ωB97M-V//r2SCAN+rVV10 gives SiH3Cl adsorbed on α-quartz SiO2(0001) with 9.7 geminal silanols per nm² (coverage 0.70 per nm², intact) (remark: the same calculation in r2SCAN+rVV10 missed its lab check) an adsorption energy (negative if bound) of -0.32 eV.
HSE06-D3//r2SCAN+rVV10 gives MoO2Cl2/a-HfO2 with 6.7 surface OH groups per nm² (coverage 0.84 per nm², intact) (remark: not checked against measurements; one small patch, and a learned potential made the glass) an adsorption energy (negative if bound) of -1.88 eV.
rev-vdW-DF2 predicts that I* on Ru(0001) with 7.9 pre-adsorbed Cl* per nm² (1.02 nm² cell) (remark: this method missed its lab check on clean surfaces) has an adsorption energy (negative if bound) of -1.92 eV and a change in adsorption energy from the clean surface (positive if weaker) of 1.78 eV.
r2SCAN+rVV10 gives GaMe3 adsorbed on bare Si(100), with buckled dimers (p(2×2)) (coverage 0.85 per nm², intact) (remark: this method missed its lab check; at best metastable, as a reacted form is lower in r2SCAN+rVV10) an adsorption energy (negative if bound) of -0.59 eV.
r2SCAN+rVV10 gives Cl2/a-Al2O3 with 7.2 surface OH groups per nm² (coverage 0.90 per nm², intact) (remark: not checked against measurements; one small patch, and a learned potential made the glass; the surface is metastable, as it has a lower form) an adsorption energy (negative if bound) of -0.66 eV.